Computed values

amorphous Al2O3 surface with F at an areal density of 7.2 atoms/nm², surface Al atom (bonded to F and 4 O, and to N of the adsorbate; 1.6 Å below the adsorbate-free surface's top heavy atom) beside intact adsorbed trisilylamine, coverage 0.90 per nm²
functional: r2SCAN+rVV10
remark: one small patch, and a learned potential made the glass; the surface is metastable, as it has a lower form
Al-F bond distance: 1.82 Å
shortest Al-O bond distance: 1.84 Å
longest Al–O bond length: 2.22 Å
Al(surface)-N(adsorbate) bond distance: 2.05 Å